Calculated properties

When Ta5W4Co (space group P4/mmm) is calculated with r²SCAN, the lattice parameter a is 3.205 Å, the c lattice constant is 15.86 Å, the D_calc is 17.32 g/cm^3, the mean nearest-neighbour distance is 2.757 Å and the mean separation ⟨d⟩ between cobalt and its 8 closest neighbors is 2.707 Å.

We ran r²SCAN on neutral vanadium on the zirconium site in hexagonal Zr2V3Pt (space group P6_3/mmc) (36-atom cell) and found that its mean outward NN displacement Δr around the defect is -0.038 Å and its largest host-atom relaxation distance is 0.057 Å.